Simulation summary

HSE06 run on V_O near the interface of SiO2 on Si0.75Ge0.25(001), Si0.75Ge0.25 lattice-matched in plane to Si, 2.1 Å deep in the a-SiO2 layer measured from interface 2, bonded to 2 Si (remark: one site in one model; this method missed its lab check) finished: isotropic part of the 29Si hyperfine tensor at the atom with the largest spin, charge state +1 = -1168.9 MHz
HSE06 run on oxygen vacancy near the a-Al2O3/a-SiO2 interface, 5.9 Å deep in the a-SiO2 layer measured from interface 1, bonded to 2 Si (remark: one site in one model; this method missed its lab check) finished: isotropic part of the 29Si hyperfine tensor at the atom with the largest spin, charge state +1 = -1049.4 MHz
HSE06 run on V_O defect in the vicinity of the polar-face 4H-SiC/nitrided SiO2 interface, defect 0.9 Å deep in amorphous SiO2 from interface no. 1, nitridated SiO2 on the Si face of (0001) 4H-SiC, at a site bound to 2 Si (remark: one site in one model; this method missed its lab check) finished: isotropic part of the 29Si hyperfine tensor at the atom with the largest spin, charge state +1 = -44.4 MHz
HSE06 run on Si dangling bond with two Si and one O back bonds near the Si(001)/HfO2 interface, in the silicon layer, 0.6 Å away from interface 2 with HfO2, bottom (001) face (remark: one site in one model; this method missed its lab check) finished: isotropic part of the 29Si hyperfine tensor at the atom with the largest spin, charge state 0 = -408.9 MHz
HSE06 run on Si vacancy near the interface of coherently strained Si0.75Ge0.25 on a Si(001) substrate, 7.5 Å on the Si side of interface 1, site bonded to 4 Si atoms (remark: one site in one model; this method missed its lab check) finished: isotropic part of the 29Si hyperfine tensor at the atom with the largest spin, charge state +1 = -287.5 MHz
HSE06 run on nitrogen vacancy near the Si3N4/Si(111) interface, 3.6 Å deep in the a-Si3N4 layer measured from interface 2, bonded to 3 Si (remark: one site in one model; the carrier is trapped on other atoms nearby; this method missed its lab check) finished: isotropic part of the 29Si hyperfine tensor at the atom with the largest spin, charge state 0 = -1075.5 MHz
HSE06 run on Si dangling bond (backed by two N and one O) near the interface of SiO2 on Si3N4, 0.7 Å from interface 2 on the amorphous Si3N4 side (remark: one site in one model; this method missed its lab check) finished: isotropic part of the 29Si hyperfine tensor at the atom with the largest spin, charge state 0 = -1103.6 MHz
HSE06 run on Si dangling-bond defect with one Si-O and two Si-Si back bonds near the interface between the HfO2/SiO2 gate dielectric and Si(001) (model 2), in the silicon layer, 0.6 Å away from interface 4 with SiO2, bottom (001) face (remark: one site in one model; this method missed its lab check) finished: isotropic part of the 29Si hyperfine tensor at the atom with the largest spin, charge state 0 = -461.4 MHz
HSE06 run on oxygen vacancy near the a-SiO2/a-InGaZnO4 interface, 4.3 Å deep in the a-SiO2 layer measured from interface 2, bonded to 2 Si (remark: one site in one model; this method missed its lab check) finished: isotropic part of the 29Si hyperfine tensor at the atom with the largest spin, charge state +1 = -1061.0 MHz
HSE06 run on Si DB backed by three O atoms near the Si(111)/SiO2 interface, 4.8 Å from interface 2 on the amorphous SiO2 side (remark: one site in one model; this method missed its lab check) finished: isotropic part of the 29Si hyperfine tensor at the atom with the largest spin, charge state 0 = -1231.7 MHz